Simulation summary

DFT (PBEsol) run on trigonal YCuTe2 (space group P3m1), (11-20)-oriented surface, 4.3 Å thin film finished: EA = 3.59 eV
HSE06 hybrid DFT run on monoclinic chromium difluoride (CrF2) (space group P21/c) finished: highest spin moment of any atom = 3.775 μB; vs experiment: ordered moment 3.96 μB (distorted rutile, for Cr)
PET-OMAD-S (machine-learned potential) run on trigonal ScInN2 (space group P3m1) finished: cell volume per atom = 14.5 A^3/atom
SevenNet-l3i5 (machine-learned potential) run on CrFeAs2 (space group Pmc21) (remark: doubtful: it relaxed to a cell whose proportions differ from the given one's by over 8%) finished: Hill-averaged shear modulus G_H = 46.69 GPa, Young's modulus (Voigt–Reuss–Hill average) = 126.3 GPa, Poisson's ratio (Voigt–Reuss–Hill average) = 0.352, polycrystalline P-wave velocity = 5.208 km/s, shear sound speed (polycrystalline) = 2.486 km/s, θ_D^el = 344.1 K
DFT (PBE) run on Al4Sb3As (space group P-43m) finished: crystal density = 4.014 g cm⁻³, average nearest-neighbor distance = 2.591 Å, unit cell dimension a = 6.098 Å, average distance from As to its 4 nearest neighbors = 2.541 Å, average distance from Sb to its 4 nearest neighbors = 2.675 Å
DFT (PBE) run on orthorhombic NbW2 (space group Cmmm), (010)-oriented surface, 6.8 Å thin film finished: average nearest-neighbor distance = 2.737 Å, slab thickness d between the centres of the outermost atoms = 4.639 Å, shortest nearest-neighbor distance = 2.699 Å
DFT (PBEsol) run on ZnIn2 (space group I4/mcm), (101) surface, 8.4 Å film finished: DOS within ~0.2 eV of E_F = 0.422 states/eV per atom
HSE06@PBE run on rhombohedral BiSbTe3 (space group R3m), nanosheet, 2 ML (remark: doubtful) finished: E_vac − E_VBM = 4.81 eV